Computed values

Crystal, System, Functional, Remark, LUMO level of the upper half of the slab relative to vacuum [eV]
"initially bare amorphous InGaZnO4, after replacing 3.4 O per nm² by 2 F each", 1.16 nm² cell, HSE06//r2SCAN+rVV10, "a rebuilt layer, which a real surface needn't reach; one patch of a glass that a learned potential made", -5.69